We ran HISS on Al2CuNi3Ti2 (P3m1) and found that its density of states within about 0.4 eV of the Fermi energy is 0.331 states/eV per atom.